{"compound": "Pb4Sn3Se2Te5", "space_group": "#160", "system": "(0001) in-plane biaxial strain of -2.25%", "method": "HSE06", "calculated band gap [eV]": 0.32}
{"compound": "Ti2Ru7", "space_group": "#69", "system": "same cell size and shape as Ti2Al7", "method": "r2SCAN+rVV10", "calculated band gap [eV]": 0.00}
{"compound": "YFe2Ge2", "space_group": "#139", "system": "same cell size and shape as YPt2Ge2", "method": "r²SCAN", "calculated band gap [eV]": 0.00, "observed": "unstrained YFe2Ge2 (ThCr2Si2 type, I4/mmm): band gap = 0 eV (a metal, no gap)"}
{"compound": "RbAgSiCl6", "space_group": "#149", "system": "under 4 GPa pressure", "method": "DD-r2SCANH", "calculated band gap [eV]": 5.85}
{"compound": "C3H3BrN2O3", "space_group": "#11", "method": "HSE06+D3", "calculated band gap [eV]": 4.31}
{"compound": "Y4Ir3Au", "space_group": "#123", "system": "under 6 GPa pressure", "method": "PBEsol", "calculated band gap [eV]": 0.00}
{"compound": "ordered In0.75Ga0.25P0.75As0.25", "space_group": "#38", "method": "sX-LDA", "calculated band gap [eV]": 0.52}
{"compound": "CaRhO6Br", "space_group": "#149", "method": "revM11", "calculated band gap [eV]": 7.44}